With PBEsol ΔSCF on r2SCAN+rVV10 geometries, we obtain for a C atom (in C4H12NO3Si; bonded to 3 H and C; C-C 1.52 Å) of the adsorbed product of the step O-SiH2(NEt2)* + O3 → O-SiH2(NEtCHMe-OOOH)* (earlier: SiH2(NEt2)2 binds at O-H and loses NEt2 as HNEt2) on silanol-terminated SiO2 (α-cristobalite, (101) face) with 4.9 single ≡Si–OH sites per nm² (coverage 0.61 per nm²) (remark: not checked against measurements; the product may have lower forms) a C 1s core-level shift (CLS) relative to C bonded to 3 H and C in gas-phase SiH2(NEt2)2 of -0.16 eV.
With PBEsol ΔSCF on r2SCAN+rVV10 geometries, we obtain for a C atom (in C6H14O2Ti; bonded to 3 H and C; 2.4 Å above the adsorbate-free surface's top heavy atom; one of 2 alike) of the adsorbed product of the step O-H* + O-Ti(OiPr)3* → (O)2Ti(OiPr)2* + iPrOH (earlier: Ti(OiPr)4 binds at O-H and loses OiPr as iPrOH) on hydroxylated (-111) surface of monoclinic HfO2 with 2.3 terminal and 2.3 bridging OH groups per nm² (coverage 0.76 per nm²) (remark: not checked against measurements; the product may have lower forms) a core-level C 1s binding-energy shift (relative to C bonded to 3 H and C in gaseous Ti(OiPr)4) of -0.77 eV.
Calculations on a C atom (in C2H5S; bonded to 3 H and C) of reacted EtSH (split into C2H5S (on Y) and H (on O)) on Y2O3(111) (bixbyite, clean surface) (coverage 0.52 per nm²) with r2SCAN ΔSCF on r2SCAN+rVV10 geometries (remark: not checked against measurements; other products may be lower) yield a C 1s binding energy shift relative to C bonded to 3 H and C in gas-phase ethanethiol of -1.13 eV, an initial-state part of the C 1s shift (relative to C bonded to 3 H and C in gaseous EtSH) of -0.05 eV and a final-state (screening) part of the C 1s shift (relative to C bonded to 3 H and C in gaseous EtSH) of -1.08 eV.
With PBEsol ΔSCF on r2SCAN+rVV10 geometries, we obtain for a C atom (in a molecule with no bond to the surface; bonded to N and 3 C; one of 2 alike) of intact adsorbed W(NtBu)2(NMe2)2 on hydroxylated α-Al2O3(0001), with 15.3 bridging OH per nm² (coverage 0.73 per nm²) (remark: not checked against measurements) a core-level C 1s binding-energy shift (relative to C bonded to N and 3 C in gaseous W(NtBu)2(NMe2)2) of -0.68 eV.
Calculations on a C atom (bonded to 3 H and O; one of 3 alike) of intact adsorbed Si(nPr)(OMe)3 on Ru(0001), with a quarter layer of O in hcp hollows (2×2) (coverage 0.57 per nm²) with r2SCAN ΔSCF on r2SCAN+rVV10 geometries (remark: not checked against measurements) yield a core-level C 1s binding-energy shift (relative to C bonded to 3 H and O in gaseous Si(nPr)(OMe)3, a mean over 3 such atoms, after adding the adsorbate-free surface's work function) of -0.68 eV, an initial-state part of the C 1s shift (relative to C bonded to 3 H and O in gaseous Si(nPr)(OMe)3, a mean over 3 such atoms, after adding the adsorbate-free surface's work function) of 1.49 eV and a final-state (screening) part of the C 1s shift (relative to C bonded to 3 H and O in gaseous Si(nPr)(OMe)3, a mean over 3 such atoms, after adding the adsorbate-free surface's work function) of -2.17 eV.
With HSE06 ΔSCF on r2SCAN+rVV10 geometries, we obtain for a C atom (bonded to 3 H and C; C-C 1.55 Å) of intact adsorbed ZnEt2 on (0001)-oriented AlN with three-quarters of a monolayer of fluorine atoms, referenced to the topmost aluminum layer (coverage 1.00 per nm²) (remark: not checked against measurements; the slab has an unscreened polarization field; at best metastable, as a reacted form is lower; a bond of the surface opens) a C 1s CLS referenced to C bonded to 3 H and C in the free ZnEt2 molecule of 1.12 eV.
Calculations on a C atom (bonded to 3 H and N; C-N 1.43 Å; one of 7 alike) of intact adsorbed Sn(NMe2)4 on bare monoclinic-phase ZrO2 (-111) substrate (coverage 0.75 per nm²) with r2SCAN ΔSCF on r2SCAN+rVV10 geometries (remark: not checked against measurements) yield a C 1s binding energy shift with respect to C bound to 3 H and one N in gas-phase TDMASn of -0.87 eV, a C 1s XPS binding energy shift due to initial-state effects, relative to C attached to 3 H and N in tetrakis(dimethylamino)tin (TDMASn) vapor of 0.31 eV and a ΔEFS(C 1s) relative to C bonded to 3 H and N in gaseous Sn(NMe2)4 of -1.18 eV.
With r2SCAN ΔSCF on r2SCAN+rVV10 geometries, we obtain for a C atom (in C5H4F3O2, which has no bond to the surface; bonded to 3 F and C) of reacted trifluoroacetylacetone (enol) (split into C5H4F3O2 (with no bond to the surface) and H (on N)) on (0001) surface of β-Si3N4 with NH2 and NH coverages of 6.0 and 6.0 nm⁻² (coverage 0.67 per nm²) (remark: not checked against measurements; other products may be lower; less sure, as electrons probably drifted into a level that the hole pulls down) a core-level C 1s binding-energy shift (relative to C bonded to 3 F and C in gaseous Htfac) of -2.19 eV and a final-state (screening) part of the C 1s shift (relative to C bonded to 3 F and C in gaseous Htfac) of -0.96 eV.